Simulation summary

1. La2Ag7Al3 [P2/m]: DFT-r2SCAN elastic modulus c46 -0.3 GPa
2. Cs3HSe2O8 phase III: DFT-HSE06 computed min. direct gap 6.08 eV, computed band gap with SOC 6.07 eV
3. tetragonal FeSn4 [I4/mmm]: DFT-r2SCAN ⟨q_Bader⟩(Fe) -0.05 e, ⟨q_Bader⟩(Sn) 0.01 e
4. orthorhombic Ba2Ga5Ge [Cmcm]: DFT-r2SCAN bare Drude plasma energy 2.50 eV, smallest principal value of unscreened ħω_p 2.15 eV, lowest plasmon frequency 11.72 eV, solar absorptance of an opaque sample 45 %, visible light transmittance of a 10 nm film 21 %, hyperbolic spectral bandwidth Δ(ħω) 0.00 eV